{"formula": "orthorhombic In2Ga2AlN5", "sg": "#44", "xc": "PET-OMAD-S+D3(BJ) (machine-learned potential)", "θD from elastic constants [K]": 505.1}
{"formula": "LiFeI4", "sg": "I-4", "xc": "PET-OMat-S (machine-learned potential)", "θD from elastic constants [K]": 72.87}
{"formula": "W2Ni", "sg": "Cmmm", "xc": "DFT-PBEsol", "θD from elastic constants [K]": 331.6}
{"formula": "Al2GeTe", "sg": "I-42d", "xc": "DFT-PBEsol", "θD from elastic constants [K]": 298.7}
{"formula": "rhombohedral VFe3O6", "sg": "#146", "xc": "PET-OMat-S (machine-learned potential)", "remark": "not the ground state", "θD from elastic constants [K]": 529.4}
{"formula": "monoclinic Li4HCl2Br", "sg": "#10", "xc": "DFT-PBEsol", "θD from elastic constants [K]": 367.1}
{"formula": "Nb8NiRu3", "sg": "C2/m", "xc": "SevenNet-0 (machine-learned potential)", "remark": "doubtful: it relaxed to a cell whose proportions differ from the given one's by over 8%", "θD from elastic constants [K]": 152.3}
{"formula": "tetragonal NiCu2Pt", "sg": "#123", "xc": "DFT-PBEsol", "θD from elastic constants [K]": 337.7}
{"formula": "orthorhombic CdSiPAs", "sg": "#24", "xc": "DFT-r2SCAN", "θD from elastic constants [K]": 342.2}
{"formula": "tetragonal Pd2GaSi", "sg": "#123", "xc": "DFT-PBEsol", "θD from elastic constants [K]": 264.0}
{"formula": "MgCaTe2", "sg": "P4/mmm", "xc": "HISS", "θD from elastic constants [K]": 269.5}
{"formula": "orthorhombic FeCo3B2", "sg": "#42", "xc": "MACE-MPA-0 (machine-learned potential)", "θD from elastic constants [K]": 649.5}